Calculated properties

At the r2SCAN with HSE06 band edges level, oxygen-site nitrogen in monoclinic barium tellurite (P2_1/m) (2e site at (0.85, 0.25, 0.89), most favorable growth conditions for the defect) (remark: further charges may be stable) shows a formation energy with Fermi level at valence band top (charge +3) of -0.16 eV, a formation energy with Fermi level at valence band top (charge +2) of 1.23 eV, a formation energy with Fermi level at valence band top (charge +1) of 2.06 eV, a formation energy with Fermi level at valence band top (charge 0) of 3.60 eV and a formation energy with Fermi level at valence band top (charge -1) of 5.54 eV.

At the r2SCAN with HSE06 band edges level, Si on Ti's site in SrTiSiO5 (C2/c) (in the growth that favours it most) (remark: further charges may be stable) shows a formation energy with Fermi level at valence band top (charge 0) of 0.95 eV.

At the r2SCAN with HSE06 band edges level, a vacant selenium site in tetragonal ordered CuIn0.5Al0.5Se2 (I-4) (growth conditions most conducive to defect formation) shows a formation energy with Fermi level at valence band top (charge +2) of 1.36 eV, a formation energy with Fermi level at valence band top (charge +1) of 2.48 eV, a formation energy with Fermi level at valence band top (charge 0) of 1.88 eV, a formation energy with Fermi level at valence band top (charge -1) of 3.70 eV and a formation energy with Fermi level at valence band top (charge -2) of 5.14 eV.

According to r2SCAN with HSE06 band edges, F vacancy in Cs2BeF4 (P21/c) (site 4e at 0.03 0.66 0.42, in the growth that favours it most) has a formation energy with Fermi level at valence band top (charge +1) of -5.78 eV, a formation energy with Fermi level at valence band top (charge 0) of 1.28 eV and a formation energy with Fermi level at valence band top (charge -1) of 9.63 eV.

According to r2SCAN with HSE06 band edges, a sulfur-on-zinc antisite in cubic ordered Mg0.25Zn0.75S (P-43m) (growth conditions most conducive to defect formation) has a formation energy with Fermi level at valence band top (charge +3) of 1.45 eV, a formation energy with Fermi level at valence band top (charge +2) of 1.12 eV, a formation energy with Fermi level at valence band top (charge +1) of 1.36 eV, a formation energy with Fermi level at valence band top (charge 0) of 2.27 eV, a formation energy with Fermi level at valence band top (charge -1) of 4.31 eV and a formation energy with Fermi level at valence band top (charge -2) of 6.75 eV.

According to r2SCAN+rVV10 with HSE06 band edges, Ho on Zn's site in Mg3ZnTe4 (P-43m) (in the growth that favours it most) has a formation energy with Fermi level at valence band top (charge +1) of -0.40 eV, a formation energy with Fermi level at valence band top (charge 0) of 2.30 eV and a formation energy with Fermi level at valence band top (charge -1) of 5.17 eV.

At the r2SCAN with HSE06 band edges level, Eu on Cd's site in chalcopyrite CdSiAs2 (I-42d) (in the growth that favours it most) shows a formation energy with Fermi level at valence band top (charge +1) of 1.08 eV, a formation energy with Fermi level at valence band top (charge 0) of 1.44 eV and a formation energy with Fermi level at valence band top (charge -1) of 3.29 eV.

According to r2SCAN+rVV10 with HSE06 band edges, Se vacancy in Ag3AsSe4 (Pmn21) (site 4b at 0.24 0.63 0.5, in the growth that favours it most) (remark: further charges may be stable; From another starting structure this defect rearranged the whole cell, so a lower form exists, its energies are upper limits, and its levels may be wrong) has a formation energy with Fermi level at valence band top (charge 0) of 0.91 eV.

At the r2SCAN+rVV10 with HSE06 band edges level, selenium-site arsenic in rhombohedral CuAlP2Se6 (R3) (Wyckoff position 9b at (0.03, 0.65, 0.98), most favourable chemical potential limit for the defect) shows a formation energy with Fermi level at valence band top (charge +1) of 0.60 eV, a formation energy with Fermi level at valence band top (charge 0) of 1.11 eV and a formation energy with Fermi level at valence band top (charge -1) of 2.30 eV.

According to r2SCAN+rVV10 with HSE06 band edges, tellurium-site selenium in orthorhombic Cs2Te2 (Pbam) (growth conditions most conducive to defect formation) has a formation energy with Fermi level at valence band top (charge 0) of 0.06 eV, a formation energy with Fermi level at valence band top (charge -1) of 1.60 eV and a formation energy with Fermi level at valence band top (charge -2) of 3.34 eV.

According to r2SCAN with HSE06 band edges, aluminum-site tungsten in wurtzite aluminum nitride (growth conditions most conducive to defect formation) has a formation energy with Fermi level at valence band top (charge -3) of 20.55 eV.

According to r2SCAN+rVV10 with HSE06 band edges, Cd on Ge's site in chalcopyrite CdGeAs2 (I-42d) (in the growth that favours it most) (remark: further charges may be stable) has a formation energy with Fermi level at valence band top (charge -1) of 1.57 eV and a formation energy with Fermi level at valence band top (charge -2) of 1.85 eV.